r2SCAN predicts that the Ni-Fe compound Ni3Fe (Fm-3m) has a net magnetization of 1.20 μ_B/atom. Experiment gives Fe0.25Ni0.75 (Pm-3m) a saturation moment per atom of 1.22 μB (single crystal, 300 K, atomically ordered, volume magnetization).
GW (G0W0@PBE) gives HfZrS2Se2 (Cm) (+1.5% uniaxial strain along [001]) a calculated band-gap energy of 1.21 eV.
LDA gives ScGaO3 (scandium gallium oxide) (Cm) (-2.4% biaxial strain in the (010) plane) a conduction-band effective mass of 0.42 m₀.
PBE gives a sheet of WMoTe4 (+1.2% biaxial strain in its plane) a VBM depth below vacuum of 4.87 eV.
SevenNet-l3i5 (machine-learned potential) gives Zr3Mo2CrN6 (zirconium molybdenum chromium nitride) (P3m1) (remark: not the ground state) a formation enthalpy of -0.82 eV per atom.
GLLB-SC gives Te3MoO12 (R-3) a calculated min. direct gap of 3.349 eV.
PBE predicts that Ni2HfMnO6 (R3) (remark: not the ground state) has a ρ of 7.226 g/cc, an average distance from each atom to its closest neighbor of 1.960 Å, a unit cell dimension a of 5.081 Å, a cell parameter along the c axis of 13.78 Å and an average distance from the Mn site to its 6 nearest neighbors of 1.940 Å.
PBE predicts that Ag2GaAlO4 (silver gallium aluminum oxide) (P2/m) (at 7.5 GPa) has a cell volume per atom of 11.4 Å3/atom.
r2SCAN gives α-titanium (P63/mmc) a bulk modulus B_0 of 120 GPa. Experiment gives it a bulk modulus of 105 GPa (polycrystal, 298 K).
PET-OMat-S (machine-learned potential) gives RuNiGe2 (ruthenium nickel germanide) (Pmc21) a min. optical phonon freq. at Γ (imag. as negative) of 97.91 1/cm.
RPBE predicts that the Ni-Mn-Ga compound Ni2MnGa (Fm-3m) has a calculated band-gap energy of 0.00 eV. Measurements on Ni2MnGa (phase not stated) find a band gap of 0 eV (metallic, no gap).
MACE-MPA-0 (machine-learned potential) predicts that YSiGeNbO8 (I-4m2) has a C44 of 76.48 GPa, an isotropic Poisson ratio (VRH) of 0.329, a longitudinal sound velocity v_l (polycrystalline) of 7.823 km s⁻¹, a polycrystalline shear wave velocity of 3.948 km s⁻¹ and a Debye temperature from elastic constants of 576.4 K.
TASK gives Zr3Si3N8 (R3) a directionally averaged hole effective mass (harmonic mean) of 1.698 m₀.
PBEsol gives TaNb2N3 (tantalum niobium nitride) (I4/mmm) a cell volume per atom of 10.5 Å3/atom.
PBE predicts that Fe3Co5B4 (Amm2) has a density of electronic states g(E) within roughly 0.4 eV on either side of the Fermi level of 0.894 states/eV per atom, a degree of spin polarisation around E_F of -38.50 % and a maximum atom-resolved spin moment of 2.178 μ_B.
MACE-MPA-0+D3(BJ) (machine-learned potential) predicts that Sr2ZrTiO6 (strontium zirconium titanium oxide) (Amm2) has a min. optical phonon freq. at Γ (imag. as negative) of 68.58 1/cm.
GLLB-SC predicts that InGaAl2N4 (indium gallium aluminum nitride) (P-42m) (+2% uniaxial strain along [100]) has a calculated band-gap energy of 3.00 eV.
PBE gives FeZnSSe (Cm) a ρ of 4.576 g/cc, an average distance from each atom to its closest neighbor of 2.354 Å, a unit cell dimension a of 6.716 Å, a unit cell dimension b of 3.928 Å, a cell parameter along the c axis of 6.741 Å and a cell angle beta (conventional cell) of 108.6 deg.
SevenNet-l3i5 (machine-learned potential) predicts that In3GaN2As2 (R3m) has a C44 of 18.21 GPa, an isotropic Poisson ratio (VRH) of 0.369, a Vickers hardness (empirical model) of 3.205 GPa, a longitudinal sound velocity v_l (polycrystalline) of 4.144 km s⁻¹, a polycrystalline shear wave velocity of 1.888 km s⁻¹ and a Debye temperature from elastic constants of 231.0 K.
LDA predicts that ScHF2 (P4/mmm) has a min. optical phonon freq. at Γ (imag. as negative) of 87.96 1/cm and an average electronic part of the relative permittivity of 2.906.
r2SCAN predicts that the Pd-Ni-Ag compound PdNiAg2 (Pmmm) (+0.8% biaxial strain in the (010) plane) has a maximum atom-resolved spin moment of 0.845 μ_B.
PBEsol gives Cs2NaFeF6 (cesium sodium iron fluoride) (Fm-3m) (remark: without LO-TO splitting) a highest optical phonon frequency at Γ of 483 1/cm.
r2SCAN0 predicts that Hf2SiN4 (Fd-3m) has a calculated band-gap energy of 1.01 eV.
SCAN predicts that Sc3CoC4 (scandium cobalt carbide) (Immm) has a calculated band-gap energy of 0.00 eV. Measurements on Sc3CoC4 (Immm) find a band gap of 0 eV (a metal, no gap).